Computed values

compound; space group; system; functional; remark; result
β-Si₃N₄ (0001) covered by 6.0 F and 6.0 NH per square nanometre; -; Hf atom (bonded to 4 O, and to F of the surface) of intact adsorbed Hf(OMe)4, adsorption density 0.67 nm⁻²; PBEsol ΔSCF on r²SCAN+rVV10 geometries; "not checked against measurements; at best metastable, as a reacted form is lower; less sure for a transition metal in a compound"; Hf 4f7/2 CLS vs. Hf bonded to 4 O in the free Hf(OMe)4 molecule -0.15 eV
cubic Y2O3; Ia-3; Sb on Y's site, charge -3, spin 1/2, on the Y site with 6 O at a mean 2.28 Å, about C2 symmetry, nucleus: Y with 6 O at 2.19 to 2.35 Å, 5.85 Å from the atom with the most spin, mean of 2 alike; PBEsol on HSE06 geometries; "this charge is never the stable one; the isotropic part lacks core polarization"; "isotropic part of the ⁸⁹Y hyperfine tensor -5.33 MHz; A_dip(⁸⁹Y) (A∥ = A_iso + 2A_dip) -0.23 MHz"
ordered In₀.₂₅Al₀.₇₅As; P4̄3m; Zr_Al center, ordered phase of the alloy; DD-RSH-CAM; "less sure for a partly filled d or f shell; a lower state may be missing; this method missed its lab check"; "transition level ε(+1/0) measured from the VBM 1.38 eV; transition level ε(+1/0) measured down from the CBM 0.88 eV"
zinc-blende GaAs; F4̄3m; Sn_Ga-N_As pair, charge 0, spin 1/2, about C3v symmetry, nucleus: Ga with 4 As at 2.45 to 2.47 Å, 5.95 Å from the atom with the most spin, mean of 3 alike; PBEsol on HSE06 geometries; "a mean over unlike nuclei or directions; the isotropic part lacks core polarization"; "⁶⁹Ga isotropic hyperfine coupling 47.3 MHz; b(⁶⁹Ga) (axial hf term, A∥ = a + 2b) 1.04 MHz"